First-principles data

r2SCAN meta-GGA predicts that Al3CrHf2 (P6_3/mmc) has a mean interband ε2 from 800 to 2500 nm of 29.
r²SCAN+U gives PuNaKF6 (P-31c) an energy above hull of 99 meV/atom and a density of 4.18 g/cm³.